monoclinic hafnia, (Nb_{Hf}–V_{O}) defect complex, charge -1, spin 1, on the O site with 4 Hf at a mean 2.20 Å, about C1 symmetry, nucleus: Hf with 7 O at 2.04 to 2.28 Å, 3.32 Å from the atom with the most spin by r2SCAN on HSE06 geometries → Voronoi atomic spin population ρ 0.007 electrons
4H-silicon carbide, Ta_{Si}, 4H polytype, charge 0, spin 1/2, on the quasi-cubic site of Si, about C1 symmetry, nucleus: Ta with 5 C at 2.02 to 2.92 Å, part of the defect and with the most spin by DD-PBE0 on HSE06 geometries (remark: not fully relaxed) → Voronoi atomic spin population ρ 0.568 electrons
diamond cubic silicon (Fd-3m, no. 227), (Au_{Si}–Sb_{Si}) defect complex, charge 0, spin 1, about C3v symmetry, nucleus: Si with 3 Si at 2.31 to 2.35 Å and 1 Au at 2.39 Å, 2.39 Å from the atom with the most spin, mean of 3 alike by PBEsol on HSE06 geometries (remark: the ground state is unsure) → Voronoi atomic spin population ρ 0.209 electrons